Calculated properties

At the r2SCAN+rVV10 level, Ba₈FRh₂ in C2/m shows an elastic modulus c44 of 7.3 GPa, an elastic modulus c55 of 2.6 GPa, an elastic modulus c66 of 4.0 GPa, an elastic modulus c15 of -0.2 GPa, an elastic modulus c25 of 1.8 GPa and an elastic modulus c35 of -2.2 GPa.